Computed values

scalar-relativistic Hartree-Fock gives an isolated pair of neutral C and K atoms (lowest electronic state found, head-on collision, by centre-of-mass energy) (remark: not checked against measurements) a distance of closest approach (at 1000 eV) of 0.3181 Å and a distance of closest approach (at 3000 eV) of 0.1886 Å.

rev-vdW-DF2 gives an adlayer of atomic P on Si-terminated tetragonal MoSi2(112) (1.24 nm² cell) (remark: the surface itself rearranges; may be far too high, as forms that rebuild the surface were set aside) a work function (14.5 per nm²) of 5.46 eV and a mean Bader charge per adsorbate (14.5 per nm²) of -0.41 e.

PBE0-D3(BJ) predicts that gaseous GaBr3(AsH3) has a dipole moment of 5.08 D, a HOMO energy of -8.07 eV, a calculated HOMO-LUMO gap of 6.30 eV, a zero-point energy of 70.9 kJ/mol, a standard entropy at 298 K of 439 J/(mol K) and a harmonic wavenumber of the strongest infrared band of 880 cm-1.

r2SCAN-D4//ωB97X-D3(BJ) predicts that an intermediate complex in the gas-phase protolytic reaction between TaBr5 and N2H4 forming Ta(NH2NH)Br4 and HBr (total spin 0, its only reacting bonds being the reactant-side H-N and the product-side Ta-N) (remark: not checked against measurements) has an enthalpy at 298 K relative to the separated reactants of -57.1 kJ/mol.

B2GP-PLYP-D3(BJ)//ωB97X-D3(BJ) gives the gas-phase dissociative ionization e⁻ + Ta(OMe)5 → Ta(OMe)4 + OCH3⁺ (rearranged) + 2 e⁻ (remark: not checked against measurements) a thermochemical threshold energy at 0 K of 11.73 eV.

PBE0-D3(BJ)/SMD//B3LYP-D4 gives Sn–N bond scission in Sn(OH)3-NHSn(OH)3 (oxidized Sn nitride surface cluster) by aqueous H2O2 with retention of the O–O bond (microsolvated by 3 extra waters, 1 mol/L etchant, metal binds the entering ligand first) (remark: this method missed its lab check; a lower path may exist; the metal has fewer neighbors than in many solids, so may react far more easily than its film; the metal may hold too few waters; ωB97M-V's barriers on metals are below measured ones; forms with a further bridge, which can be much lower, were left out) a Gibbs energy barrier at 25 °C (largest rise from the reactants or any minimum reached first) of 104.7 kJ/mol and a log10 of the Eyring rate per bond in s⁻¹ (25 °C, 1 mol/L of etchant) of -5.6.

r2SCAN+rVV10 gives the 8-formula-unit SrTiO3 perovskite supercell with 4 Ba substituted for Sr (one quasi-random cell, (001) film at 0% biaxial strain, space group Cc, pseudocubic axes a ≤ b) (remark: this method missed its lab check; for one orientation of the dopants; the cell is polar, so this may be a frozen ferroelectric's response; r2SCAN+rVV10 missed a lab check of how strain shifts anatase's soft mode; omits the quantum motion that keeps real SrTiO3 non-polar) a soft-mode frequency along a of 140 cm-1, a soft-mode frequency along b of 140 cm-1, a soft-mode frequency along c of 102 cm-1, a soft-mode share of the ionic permittivity along a of 0.35, a soft-mode share of the ionic permittivity along b of 0.35 and a soft-mode share of the ionic permittivity along c of 0.14.

DFT (r2SCAN) gives an Au_i center in zinc-blende GaAs a Bader charge of the Au atom (defect charge +1) of -0.35 e and a Bader charge of the Au atom (defect charge -1) of -0.38 e.

B2GP-PLYP-D3(BJ)//ωB97X-D3(BJ) predicts that the gas-phase dissociative ionization e⁻ + Ti(NMe2)3 → Ti(NMe2)2⁺ + NMe2 + 2 e⁻ (remark: not checked against measurements) has a thermochemical threshold energy at 0 K of 9.32 eV.

optB88-vdW//rev-vdW-DF2 gives CH2CHCHCH on the N/Ti-terminated (100) surface of TiN (remark: the same calculation in rev-vdW-DF2 missed its lab check) a formation energy (against CH4(g) and H2(g)) of 4.67 eV.

transition-state theory on rev-vdW-DF2//r2SCAN+rVV10 gives the reaction Hf(NMe2)4 → Hf(NMe2)3* + NMe2* (Hf(NMe2)4 = tetrakis(dimethylamido)hafnium) at a full inhibitor layer of thiophene (bound by thiophene → C4H4S*; 2.5 per nm²) on clean (0001) surface of ruthenium (1.57 nm² surface unit cell, gas-phase pressure of 10 Pa) (remark: not checked against measurements; from a constrained structure, not a true saddle; with estimated vibrations) a log10 of the net rate per site in s⁻¹, ignoring competing reactions (150 °C) of -28.5, a log10 of the net rate per site in s⁻¹, ignoring competing reactions (250 °C) of -24.3 and a log10 of the net rate per site in s⁻¹, ignoring competing reactions (350 °C) of -21.5.

transition-state theory on rev-vdW-DF2//r2SCAN+rVV10 predicts that the reaction Cl* + BuSH → SBu* + HCl (BuSH = butanethiol) on Cu(100), with half a layer of Cl in fourfold hollows (c(2×2)) (1.01 nm² surface unit cell, gas-phase pressure of 10 Pa) (remark: not checked against measurements) has a Arrhenius activation energy of desorption of the gaseous product (250 °C) of 0.19 eV and a log10 of the rate constant of desorption of the gaseous product in s⁻¹ (250 °C) of 12.4.

B3LYP-D4/C-PCM predicts that the third transition state in the aqueous oxidation of the Ge-Si bond of Ge(SiH3)(OH)2-SiH3 (a cluster model of SiGe) by H2O2 (2 further explicit waters, etchant at 1 mol/L, multistep oxidation; at this point: Ge-O forms, Ge-Si breaks, O-O breaks and 3 H transfers) has a Ge-Si distance (bond to the leaving group) of 2.777 Å, a magnitude of the imaginary frequency of 291 cm-1, a Ge-O distance (forming bond) of 2.558 Å and an angle between the forming bond and the bond to the leaving group of 37 degrees.

r2SCAN+rVV10 gives (Y_Al, O_N) defect pair at the 180° domain wall parallel to (10-10) in hexagonal wurtzite AlN (IDB* zigzag wall, q = +1, defect sites (0.333, 0.667, 0) and (-0.333, 0.333, 0) in the paraelectric reference cell, 93 Å² of wall per defect, wall kept planar as it moves) (remark: not checked against measurements; uncorrected for its images' field, which can attract the wall) a highest overall climb for the wall to pass the defect (easier direction) of 3.311 eV and a highest overall climb for the wall to pass the defect (harder direction) of 3.388 eV.

DFT (r2SCAN) gives in-plane N diffusion in the Σ5 (310)/[001] symmetric tilt GB of BCC Mo (remark: this method missed its lab check) a migration barrier of the interstitial N (along [001]) of 1.20 eV and a migration barrier of the interstitial N (along [1-30]) of 1.24 eV.

r2SCAN+rVV10 gives HfI4 adsorbed on a full inhibitor layer of (dimethylamino)trimethylsilane (bound by SiMe3(NMe2) + H* → SiC3H9* + C2H7N; 2.5 per nm²) on amorphous HfO2 with 6.7 OH per nm² (1.19 nm² cell) (remark: one patch of a glass that a learned potential made) a shortest distance from the molecule's Hf to the surface's O of 2.10 Å, a height of the precursor's Hf above the undisturbed layer's top heavy atom of -1.9 Å and a net Bader charge of the adsorbed molecule of 0.04 e.